DFT results

Calculations on F on O's site next to F on O's site in alpha-quartz SiO2 (space group P3221) (charge +1, spin 1/2, about C1 symmetry) with PBEsol on HSE06 geometries (remark: this charge is never the stable one) yield a net spin on all the F atoms of 0.11 electrons, a net spin on all the O atoms of 0.29 electrons and a net spin on all the Si atoms of 0.60 electrons.

Calculations on a fluorine–vacancy defect pair (F_O–v_Ga) in monoclinic gallium oxide (charge state -1, S = 1/2, at the Ga site coordinated by 4 O (average distance 1.84 Å) and the O site coordinated by 3 Ga (average distance 1.91 Å), approximately Cs symmetry) with HSE06 yield a net spin on all the F atoms of 0.00 electrons, a net spin on all the Ga atoms of -0.02 electrons and a net spin on all the O atoms of 1.02 electrons.

With r2SCAN on HSE06 geometries, we obtain for substitutional fluorine on the oxygen site in m-zirconia (charge state 0, total spin 1/2, O site with CN = 3 (avg. O–Zr 2.09 Å), point group ≈ C1) a net spin on all the F atoms of 0.01 electrons, a net spin on all the O atoms of 0.29 electrons and a net spin on all the Zr atoms of 0.70 electrons.

Calculations on substitutional fluorine on the nitrogen site in GaN (gallium nitride) (charge state +1, total spin 1/2, point group approx. Cs) with PBEsol on HSE06 geometries (remark: this charge is never the stable one) yield a net spin on all the F atoms of 0.12 electrons, a net spin on all the Ga atoms of 0.48 electrons and a net spin on all the N atoms of 0.39 electrons.

Calculations on F on O's site next to a vacancy of In in bixbyite In2O3 (space group Ia-3) (charge -1, spin 1/2, on the In site with 6 O at a mean 2.19 Å, about C1 symmetry) with PBEsol on HSE06 geometries (remark: this charge is never the stable one) yield a net spin on all the F atoms of 0.00 electrons, a net spin on all the In atoms of -0.02 electrons and a net spin on all the O atoms of 1.02 electrons.

Calculations on a vacancy of Si next to interstitial F in diamond cubic Si (space group Fd-3m) (charge -1, spin 1, about C3v symmetry) with r2SCAN on HSE06 geometries yield a net spin on all the F atoms of 0.06 electrons and a net spin on all the Si atoms of 1.94 electrons.

With r2SCAN on HSE06 geometries, we obtain for a fluorine–hydrogen defect pair (F_O–Hᵢ) in sinoite (disilicon dinitride oxide) (charge state -1, total spin 1/2, point group approx. Cs) (remark: this charge is never the stable one) a net spin on all the F atoms of 0.07 electrons, a net spin on all the H atoms of 0.19 electrons, a net spin on all the N atoms of 0.17 electrons, a net spin on all the O atoms of 0.04 electrons and a net spin on all the Si atoms of 0.53 electrons.

With PBEsol on HSE06 geometries, we obtain for a fluorine–nitrogen defect pair (F_O–N_O) in InGaZnO₄ (IGZO) (space group P2/m, monoclinic) (Ga and Zn ordered in rows, charge +1, spin 1/2, on the O site with 2 Ga and 2 Zn at a mean 2.03 Å and the O site with 3 In and 1 Zn at a mean 2.12 Å, about Cs symmetry) a net spin on all the F atoms of 0.01 electrons, a net spin on all the Ga atoms of -0.01 electrons, a net spin on all the In atoms of 0.00 electrons, a net spin on all the N atoms of 0.76 electrons, a net spin on all the O atoms of 0.20 electrons and a net spin on all the Zn atoms of 0.04 electrons.

With HSE06, we obtain for a fluorine–hydrogen defect pair (F_O–Hᵢ) in baddeleyite-type hafnium oxide (charge state +1, total spin 1/2, O site with CN = 3 (avg. O–Hf 2.08 Å), point group ≈ C1) (remark: this charge is never the stable one) a net spin on all the F atoms of 0.00 electrons, a net spin on all the H atoms of 0.01 electrons, a net spin on all the Hf atoms of 0.63 electrons and a net spin on all the O atoms of 0.36 electrons.

Calculations on a fluorine–vacancy defect pair (F_O–v_Ge) in tetragonal germanium dioxide (charge state -2, total spin 1/2, point group approx. Cs) with PBEsol on HSE06 geometries yield a net spin on all the F atoms of 0.00 electrons, a net spin on all the Ge atoms of -0.02 electrons and a net spin on all the O atoms of 1.02 electrons.